Calculated properties

Within LDA, orthorhombic Ir1 Mo1 O5 (space group Amm2) (remark: doubtful: it includes the strain energy of another functional's geometry) is found to have a formation energy from the elements of -1.67 eV atom⁻¹.